First-principles data

NaLiTa2S4 in P-3m1
functional: GGA-PBEsol
elastic Debye temperature θ_D: 390.5 K

CuAu-type CuInS2, substitutional mercury impurity at the indium site, 1 out of 8
functional: HSE06
calculated largest energy gap near the Fermi level: 1.119 eV
calculated ε(lowest unoccupied) − ε(highest occupied): 0.000 eV
expt.: undoped CuInS2 (phase not stated): band gap 1.55 eV (77 K)

NaCNS in Pnma, (110) surface, 9.6 Å film
functional: HSE12s
calculated minimum vertical band gap: 4.463 eV

Y3Au4Ga2 in No. 12
functional: PET-MAD-S 1.6 (machine-learned potential)
atomic volume: 20.9 Å3/atom